Calculated properties

Q: What does HSE06 on r2SCAN geometries give for a Zn atom (bonded to 4 O; 3.07 Å from the defect) at an O vacancy holding one H (charge -1; as H on metal; the missing O was bonded to 2 In and 2 Zn; nearest metals Zn at 1.6 Å, Zn at 2.2 Å, In at 2.3 Å, In at 2.6 Å and Zn at 3.1 Å) in a-InGaZnO4 (remark: such values missed their lab check; a learned potential made the glass; it may ionize in a larger cell; metals trap two of the electrons, and in HSE06 such forms are almost never as stable as charge +1; includes a lasting rearrangement of the glass)?
A: The ⁶⁷Zn NMR quadrupolar coupling parameter C_Q is 24.9 MHz.